MACE-MPA-0 (machine-learned potential) predicts that monoclinic H$_2$YGaO$_4$ (Pm) has a formation energy of -2.18 eV/atom.
DFT (PBEsol) gives triclinic Cs$_3$Mg$_3$Br$_5$Cl$_4$ (P-1) a formation energy of -1.90 eV/atom.
In the lab, InN (P63mc) shows a Debye temperature of 660 K (calorimetric, fit over narrow temperature range, heat capacity Debye fit). DFT (r2SCAN) gives B1 indium(III) nitride a longitudinal speed of sound in a polycrystal of 6.259 km/s, a transverse speed of sound in a polycrystal of 3.590 km/s and an elastic Debye temperature of 509.4 K.
DFT (PBEsol) predicts that a (001)-cut slab of niobium monocarbide (thickness ≈ 11 Å, Hf substituted for the outermost Nb) (remark: doubtful) has a work function of 3.33 eV.
SCAN gives tetragonal SrBaRhO$_4$ (I4mm) a density of states within about 0.4 eV of the Fermi level of 0.375 states/eV per atom.
DFT (PBE) gives the (11-20) surface plane of hexagonal titanium(II) sulfide (P-6m2) (9.7 Å thick film) a work function of 3.53 eV.
HSE06@PBE gives GaAl2As3 (I-4m2) a calculated band gap of 2.04 eV.
DFT-LDA predicts that the (110) surface plane of orthorhombic Ga$_3$AsN$_2$ (Cmc2$_1$) (10.3 Å thick film) has an electron affinity of 4.37 eV.